Calculated properties

PBEsol on HSE06 geometries run on wurtzite GaN (P6_3mc, No. 186), (Li_i–Fe_Ga) defect complex, charge 0, spin 2, about Cs symmetry, nucleus: Ga with 4 N at 1.92 to 1.95 Å, 3.01 Å from the atom with the most spin (remark: the isotropic part lacks core polarization) finished: Fermi contact term for ⁶⁹Ga = 11.2 MHz, ⁶⁹Ga anisotropic hyperfine parameter b (A∥ = a + 2b) = 0.91 MHz
RPBE//rev-vdW-DF2 run on AlClF2 adsorbed on Al/Ru-terminated RuAl(110) (remark: the same calculation in rev-vdW-DF2 missed its lab check; some starts fell apart, so it may be short-lived) finished: adsorption energy E_ads (negative = bound) = -1.17 eV, formation energy w.r.t. Al(s) + HCl(g) + HF(g) + H2(g) = -4.48 eV